First-principles data

Formula & Space group & Case & Method & Result \\
\hline
BiLa$_3$O$_7$(001) surface & No. 63 & terminated by La$_2$O$_3$ over 2 O, from the bulk band edges & r2SCAN & ionization energy 4.20 eV \\
YZr3N4 & Cmmm & (201) surface, ending in YZr3N4 over YZr3N4 & r2SCAN & work function 1.83 eV \\